Calculated properties

clean (100) surface of copper, surface Cu atom (bonded to 8 Cu, and to Si of the adsorbate; level with the adsorbate-free surface's top heavy atom) beside reacted SiH2I2 (split into SiH2 (on Cu) and 2 × I (on Cu)), coverage 0.99 per nm² by r2SCAN on r2SCAN+rVV10 geometries (remark: other products may be lower) -> Q_Bader of Cu (ground state) -0.04 e, Bader charge of Cu with the core hole (hole charge included) 0.46 e